{"compound": "ScGaAl2N4", "space_group": "P4/mmm", "method": "SCAN", "electron effective mass [electron masses]": 0.28}
{"compound": "Se₄SnTa", "system": "freestanding sheet", "method": "r²SCAN", "work function [eV]": 5.30}
{"compound": "ordered Cd₀.₅Zn₀.₅S", "space_group": "P-4m2, No. 115", "method": "Stillinger-Weber (force field)", "elastic constant C44 [GPa]": 31.94, "Poisson's ratio (Hill average)": 0.303, "longitudinal speed of sound in a polycrystal [km/s]": 5.104, "transverse speed of sound in a polycrystal [km/s]": 2.714, "elastic Debye temperature [K]": 321.5}
{"compound": "BiNb₂S₄Sb", "space_group": "P-3m1, No. 164", "system": "-1% biaxial strain in the (0001) plane", "method": "LDA", "density of states within about 0.2 eV of the Fermi level [states/eV per atom]": 0.259}